ωB97M-V//ωB97X-D3(BJ) predicts that gaseous TaCl4(NC4H8) (name: tetrachloro(pyrrolidino)tantalum) has an energy of the optimised cation relative to the vertically ionised molecule of -1.12 eV and an energy change of the anion on relaxation from the neutral geometry of -0.34 eV.